With PBEsol, we obtain for Ni substituting for Al at the coincidence interface of Al-terminated θ-CuAl2(001) with O-terminated α-quartz SiO2(0001) (one solute atom per 1.08 nm², matched at 3:5 surface cells, rotated by 15°, SiO2 strained by 3.5% and -0.4%) (remark: the same calculation in r2SCAN missed its lab check; an idealized interface, with no sites tried inside the SiO2; the partner has distorted; may depend strongly on the coverage; the conductor would break within itself first; the fracture surfaces are metastable; the bare oxygen-rich face may have a lower form) a change in Griffith work of interfacial separation per solute atom (Rice-Wang, negative if embrittling), solute on the CuAl₂ fracture surface of 0.48 eV.
Calculations on a single Ag adatom on bare GaAs(110) with HSE06//r2SCAN+rVV10 (remark: the same calculation in r2SCAN+rVV10 missed its lab check on barriers) yield a lowest hopping diffusion barrier of 0.299 eV and a ΔE_hop, second easiest direction of 0.729 eV.